DFT results

HISS+SOC run on intermetallic Ti2IrAg (P4/mmm, no. 123) finished: mean atomic volume = 15.7 Å³/atom
r2SCAN meta-GGA run on Zn4Si (Cmmm) finished: mean atomic volume = 15.8 Å³/atom
GGA-PBEsol run on AlAsGa2InP3 (Cm, no. 8) finished: mean atomic volume = 22.0 Å³/atom
r²SCAN+rVV10 run on BaNi2Si2O7 (I4/mmm) (remark: not the ground state) finished: mean atomic volume = 9.8 Å³/atom
PET-MAD-S 1.6 (machine-learned potential) run on STeY2 (R3m, no. 160) finished: mean atomic volume = 25.1 Å³/atom
GGA-PBEsol run on intermetallic YZrIr2Al (I-4m2, no. 119), -2.4% uniaxial strain along [001] finished: mean atomic volume = 19.4 Å³/atom
GGA-PBEsol run on potassium zirconium tantalum oxide (K2ZrTaO6) (Fm-3m, no. 225) finished: mean atomic volume = 13.6 Å³/atom
WC run on strontium lead selenide (SrPbSe2) (P4/mmm, no. 123) finished: mean atomic volume = 29.4 Å³/atom
HSEsol run on magnesium vanadium germanide (MgVGe) (P4/nmm, no. 129) finished: mean atomic volume = 16.2 Å³/atom
GGA-PBEsol run on intermetallic MgY2Rh2 (Immm, no. 71), at 1.5 GPa finished: mean atomic volume = 20.0 Å³/atom
GGA-PBEsol run on SiN2 (Pa-3), +2.4% biaxial strain in the (001) plane finished: mean atomic volume = 7.6 Å³/atom
PET-OMAD-S (machine-learned potential) run on scandium gallium nitride (ScGaN2) (Cmmm, no. 65) finished: mean atomic volume = 10.4 Å³/atom
GGA-PBEsol run on C4Ge2HfTi (P3m1, no. 156) finished: mean atomic volume = 13.2 Å³/atom
HSE06+D3(BJ) run on lithium sulfide (LiS8) (C2/m, no. 12) finished: mean atomic volume = 19.5 Å³/atom
HSE06 hybrid DFT run on Mg3Y (I4/mmm) finished: mean atomic volume = 25.0 Å³/atom
PET-MAD-S 1.6 (machine-learned potential) run on cadmium zinc sulfide (Cd7ZnS8) (P3m1, no. 156) finished: mean atomic volume = 24.6 Å³/atom
GGA-PBEsol run on Rh2CdGa3 (Fmmm) finished: mean atomic volume = 17.6 Å³/atom
PET-OMAD-S (machine-learned potential) run on GeO8Si2Sn (C2/m, no. 12) finished: mean atomic volume = 9.3 Å³/atom
GGA-PBEsol run on Y2MnFe3Al4C2 (Fmmm) finished: mean atomic volume = 13.4 Å³/atom
r2SCAN meta-GGA run on tin carbide (SnC) (P42/mnm, no. 136), -0.5% uniaxial strain along [001] finished: mean atomic volume = 16.8 Å³/atom
PBE0 run on Mg2KGaS4 (I-42m) finished: mean atomic volume = 23.4 Å³/atom
PET-OMat-S (machine-learned potential) run on gold indium telluride (AuInTe4) (C2/m, no. 12), -3% biaxial strain in the (001) plane finished: mean atomic volume = 30.4 Å³/atom
r2SCAN meta-GGA run on strontium lanthanum ruthenium germanide (SrLaRu2Ge2) (P4mm, no. 99) finished: mean atomic volume = 22.8 Å³/atom
HSE06 hybrid DFT run on barium lanthanum tin oxide (BaLa2SnO6) (R3, no. 146) finished: mean atomic volume = 16.8 Å³/atom
HISS run on KAu2PSe4 (I222), at 1.5 GPa finished: mean atomic volume = 26.8 Å³/atom
DFT-LDA run on S3Se5Sn3W (P3m1, no. 156) finished: mean atomic volume = 22.3 Å³/atom
PET-OMAD-S (machine-learned potential) run on AlGa2NP2 (I-4m2, no. 119), -3.6% biaxial strain in the (001) plane finished: mean atomic volume = 16.3 Å³/atom
WC run on SnGe (P-3m1) finished: mean atomic volume = 28.7 Å³/atom
PET-OMat-S (machine-learned potential) run on AsCdSeY (R3m, no. 160) finished: mean atomic volume = 32.3 Å³/atom
HSE06 hybrid DFT run on intermetallic CoPtCu (P4/nmm, no. 129) finished: mean atomic volume = 13.2 Å³/atom
HISS run on intermetallic V2Al (Cmcm, no. 63), +2% biaxial strain in the (010) plane finished: mean atomic volume = 13.7 Å³/atom
PET-MAD-S 1.6+D3(BJ) (machine-learned potential) run on BrClFr3H (C2/m, no. 12) finished: mean atomic volume = 40.3 Å³/atom